DFT results

| Crystal | Symmetry | System | Theory | Theoretical lowest direct band-gap energy E_dir [eV] |
|---|---|---|---|---|
| F₃GaH₃N | #39 | +2.25% biaxial strain in (010), no Poisson relaxation | HSE06@PBE | 7.530 |